Formula, System, Functional, Remark, Result
reaction H2* + Cl* → HCl* + H* on Al/Ni-terminated NiAl(110) precovered with 8.5 Cl per nm², simulation cell of 0.94 nm² in the surface plane, optB88-vdW//rev-vdW-DF2, not checked against measurements, reaction energy with each species adsorbed separately 0.41 eV
amorphous SiO2 with 4.1 Si-CH3 per nm², "etch step (*O)3Si(CH3) + HF(g) + HF(g) → (*O)2SiF(CH3) + *OH + HF(g) (HF breaking the Si-O back bond, with a second HF as the proton's relay), at the Si that starts bonded to O at 1.62, O at 1.64, O at 1.67 and C at 1.85 Å, whose 1.62 Å bond breaks, 1.45 nm² cell", HSE06-D3(BJ)//r2SCAN+rVV10 with a CCSD(T) cluster correction, not checked against measurements; may include the release of crowding strain; one patch of a glass that a learned potential made; one site of one small amorphous model, overall reaction energy (isolated reactants to isolated products) -0.07 eV; adsorbed product complex energy with respect to the isolated reactants -0.39 eV
clean Ru(0001) surface, "reaction [C5H7O2]* + Ru(chd)(CO)3 → [C5H7O2]Ru(chd)(CO)2* + CO (Ru(chd)(CO)3 = tricarbonyl(1,3-cyclohexadiene)ruthenium) at a full inhibitor layer of acetylacetone (enol) (bound by Hacac → C5H7O2* + ½ H2; 2.5 per nm²), less one molecule per cell,, lateral cell area: 1.57 nm²", rev-vdW-DF2//r2SCAN+rVV10, not checked against measurements, "reaction energy from the separated reactants to the adsorbed products -1.00 eV; overall reaction energy, separated reactants to separated products 0.81 eV"
the reaction AlHCl2* → AlCl2* + H* on Al-terminated θ-CuAl2(001), -, rev-vdW-DF2, this method puts whole depositions too far uphill, reaction energy with each species adsorbed separately 0.15 eV
the reaction cyclo[CH(Si)CHCHCHCH]* → (Cp)* + Si* on Si/Ti-terminated C54-TiSi2(131) (axes a < b < c), -, rev-vdW-DF2, not checked against measurements, reaction energy with each species adsorbed separately -1.10 eV
reaction MoCp2* → Mo(cyclo[CCHCHCHCH])(Cp)* + H* on Mo(111), -, rev-vdW-DF2, this method puts whole depositions too far uphill, reaction energy with each species adsorbed separately -0.19 eV
bare W(110), "reaction [C2H3O2]* + Mo(CO)6 → [C2H3O2]Mo(CO)5* + CO at a full inhibitor layer of acetic acid (bound by AcOH → C2H3O2* + ½ H2; 7.4 per nm²), less one molecule per cell,, 1.48 nm² cell", optB88-vdW//r2SCAN+rVV10, not checked against measurements, "reaction energy from the separated reactants to the adsorbed products 0.61 eV; overall reaction energy, separated reactants to separated products 0.79 eV"
fragmentation of cyclo[C(CH₂CH₃)(SiI)CHCHCHCH] into ethylcyclopentadienyl and SiI (all species adsorbed) on the Ru/Si-terminated (110) plane of RuSi in its CsCl-type phase, -, RPBE//rev-vdW-DF2, not checked against measurements, reaction energy with each species adsorbed separately 0.05 eV
uncovered monoclinic HfO₂ (001), "etch step HBr(g) → Br (on 2 Hf) + H (on 1 O) (HBr splitting its H-Br bond, starting over Hf and O), lateral cell area of 1.06 nm²", HSE06-D3(BJ)//r2SCAN+rVV10, "not checked against measurements; the surface is metastable, as it has a lower form", reaction energy from the separated reactants to the product -1.75 eV
"H-covered Si(110) surface, apart from the reacting sites", "reaction SiH2Cl* → SiH* + HCl(g) (elimination from an adsorbed fragment; the group's Cl leaves with one of its own H atoms) at two bonded surface atoms (Si-SiH2Cl and Si-H), 1.25 nm² slab cell", rev-vdW-DF2//r2SCAN+rVV10, not checked against measurements, "ΔE to the non-interacting products (reaction energy) 2.73 eV; reaction energy, final state = products on the surface before desorption 2.46 eV; desorption energy of the gas-phase product 0.27 eV"
the reaction C2H2* → 2 CH* on Si-terminated IrSi(011) (axes b < a < c), -, r2SCAN+rVV10//rev-vdW-DF2, not checked against measurements, reaction energy with each species adsorbed separately 1.54 eV
the reaction CH3NC(CH3)NCH* + O* → CH3NC(CH3)NC* + OH* on Cu(111), -, r2SCAN+rVV10//rev-vdW-DF2, not checked against measurements, reaction energy with each species adsorbed separately -0.38 eV
reaction Al(Me-amd)(CH3)2* → Al(CH3)2* + Me-amd* on Rh(111), "Me-amd: N,N'-dimethylacetamidinate", r2SCAN+rVV10//rev-vdW-DF2, this method puts whole depositions too far uphill; the slab's lower magnetic state isn't used, reaction energy with each species adsorbed separately 0.15 eV
"SrTiO₃(001) (tetragonal phase, TiO₂ termination, no adsorbates)", "etch step SF4(g) → F (on 1 Ti) + SF3 (on 1 O and 1 Ti) (SF4 breaking its S-F bond), lateral cell area of 1.21 nm²", ωB97M-V//r2SCAN+rVV10, not checked against measurements, reaction energy from the separated reactants to the product -1.94 eV
clean TiN(100) surface, "reaction BuCHCH2 → C6H11* + H* (by C-H scission, on the surface's metal atoms; BuCHCH2 = 1-hexene), lateral cell area: 1.16 nm²", optB88-vdW//r2SCAN+rVV10, not checked against measurements, reaction energy from the separated reactants to the adsorbed products -0.34 eV
*SiF₂I → *SiF₂ + *I on CoSi₂(111) (Si-terminated), -, r2SCAN+rVV10//rev-vdW-DF2, not checked against measurements, reaction energy with each species adsorbed separately -0.43 eV
breakdown of SiCl₂CH₃ already adsorbed on Ni/Si-terminated NiSi(111) into CH₃* and SiCl₂*, -, optB88-vdW//rev-vdW-DF2, not checked against measurements, reaction energy with each species adsorbed separately -0.38 eV
amorphous Si₃N₄ surface with 4.3 NH₂ nm⁻² and 4.3 NH nm⁻², "reaction [C4H7O2]* + Ru(tmm)(CO)3 → [C4H7O2]Ru(tmm)(CO)2* + CO (Ru(tmm)(CO)3 = tricarbonyl(trimethylenemethane)ruthenium) at a full inhibitor layer of butanoic acid (bound by nPrCOOH + NH2* → C4H7O2* + NH3; 4.3 per nm²), less one molecule per cell,, lateral cell area: 1.16 nm²", ωB97M-V//r2SCAN+rVV10, not checked against measurements; its edge-sharing tetrahedra may be unusually reactive; one patch of a glass that a learned potential made; the slab has a lower form, "reaction energy from the separated reactants to the adsorbed products 0.93 eV; overall reaction energy, separated reactants to separated products 1.01 eV"
otherwise clean GaN(10-10) surface, "reaction Ga(CH3)2* + H* → GaCH3* + CH4(g) (elimination from an adsorbed fragment; the group's CH3 leaves with the other site's H) at two bonded surface atoms (Ga-H and N-Ga(CH3)2), 1.32 nm² slab cell", RPBE//r2SCAN+rVV10, not checked against measurements, "ΔE to the non-interacting products (reaction energy) 0.18 eV; reaction energy, final state = products on the surface before desorption 0.32 eV; desorption energy of the gas-phase product -0.14 eV"
amorphous HfSiO4, "reaction Hf-O + NH3 → Hf-NH2 + H-O of one molecule with one Hf-O bond, at one 2.07 Å bond picked as typical, with the attacked Hf bonded to 6 O, and the leaving O to 1 Si and 2 Hf at angles of 100° and 141° to the bond", PBE0-D3(BJ) on r2SCAN+rVV10 geometries, the same calculation in r2SCAN+rVV10 missed its lab check on reaction energies; a learned potential made the glass; other bonds change too; the search is unsure in glasses with a metal; the attacked bond doesn't fully break, product-state energy with the free molecule plus empty glass as the zero of energy (negative = more stable) 0.55 eV
the reaction ZrI4* → ZrI3* + I* on Si-terminated ZrSi2(021) (axes c < a < b), -, RPBE//rev-vdW-DF2, this method puts whole depositions too far uphill, reaction energy with each species adsorbed separately -0.63 eV
elementary step AlH₂(N(CH₃)₂)* → AlH₂* + N(CH₃)₂* over the Al/Co-terminated CoAl(110) slab, -, RPBE//rev-vdW-DF2, this method puts whole depositions too far uphill, reaction energy with each species adsorbed separately 1.20 eV
bare Co(0001), "reaction MoO2Cl2 → MoO2Cl* + Cl* at a full inhibitor layer of acetic acid (bound by AcOH → C2H3O2* + ½ H2; 6.8 per nm²), 1.47 nm² cell", optB88-vdW//r2SCAN+rVV10, not checked against measurements, reaction energy from the separated reactants to the adsorbed products -0.11 eV
the reaction CN* → C* + N* on Si-terminated tetragonal MoSi2(112), -, optB88-vdW//rev-vdW-DF2, not checked against measurements; the surface itself rearranges, reaction energy with each species adsorbed separately -0.15 eV